Simulation summary

near-interface V_O–H defect in the a-Al2O3/β-Ga2O3(-201) stack, 1.4 Å into the amorphous Al2O3 from interface 1 / DFT-HSE06 (remark: one site in one model; shallow levels aren't counted; the passivant doesn't stay bonded at the defect; its depth differs with its charge) / preferred charge state for Fermi level at VBM (β-Ga2O3): 3 e / equilibrium charge state for EF at EC of β-Ga2O3: 1 e